Crystal  Symmetry  Theory  Result
Cu₂MgSi  Fm3̄m  DFT-r2SCAN  enthalpy of formation -0.02 eV atom⁻¹
CaCu5-type Ni₅Y  -  DFT-r2SCAN  largest atomic magnetic moment 0.51 μB; net magnetization 0.28 T; unsigned degree of spin polarisation at EF 52 %; min(E_non-FM) − EFM 25 meV per magnetic atom
BrSeTi  P2₁/m  r²SCAN+D4  elastic shear modulus 20 GPa; Young's modulus E 47 GPa
PSbSnZn  Cc  r²SCAN+rVV10  D_calc 5.31 g/cm3; formation energy with respect to competing phases 24 meV atom⁻¹; cohesive energy (E_coh) 3.02 eV atom⁻¹